{"compound": "Ba3Ru2O9", "space_group": "R-3c", "method": "r2SCAN", "DOS(EF) [per eV per atom]": 0.48}